Crystal & Symmetry & Functional & Shear modulus [GPa] & Young's modulus [GPa] \\
\hline
PtTe & P6$_3$mc & r2SCAN+D4 & 16 & 45 \\